{"compound": "Y2Hf2Ru3Ir", "space_group": "I4mm", "method": "DFT (PBEsol)", "mean atomic volume [Å3/atom]": 17.8}
{"compound": "orthorhombic K₄SiGeAs₄", "space_group": "I222", "method": "DFT (PBEsol)", "mean atomic volume [Å3/atom]": 29.6}
{"compound": "TlInSeCl6", "space_group": "I-4", "system": "-1.6% uniaxial strain along [001]", "method": "r2SCAN meta-GGA", "mean atomic volume [Å3/atom]": 26.9}
{"compound": "tetragonal intermetallic Pd₂PtAu", "space_group": "P4/mmm", "method": "PBEsol+SOC", "mean atomic volume [Å3/atom]": 15.2}
{"compound": "triclinic ZnTlAlSeS₂Te", "space_group": "P1", "method": "DFT (PBEsol)", "mean atomic volume [Å3/atom]": 25.4}
{"compound": "rhombohedral MgLa₂SiO₆", "space_group": "R-3", "method": "BEEF-vdW", "mean atomic volume [Å3/atom]": 11.4}
{"compound": "trigonal Ga₇AlS₈ (gallium aluminum sulfide)", "space_group": "P3m1", "system": "-0.5% [11-20] uniaxial strain", "method": "HSE06+D3(BJ)", "mean atomic volume [Å3/atom]": 20.8}
{"compound": "monoclinic intermetallic Ti₂Ni₃", "space_group": "C2/m", "method": "r2SCAN-L", "mean atomic volume [Å3/atom]": 12.7}